Simulation summary

Within OFR2, monoclinic CdSbO2Cl (P21/m, #11) is found to have a harmonic average of the effective mass of holes over crystal directions of 1.172 m_0. Within r2SCAN+D3(BJ), orthorhombic caesium nitrite (CsNO2) (Imm2, #44) (remark: doubtful) is found to have a harmonic average of the effective mass of holes over crystal directions of 2.892 m_0.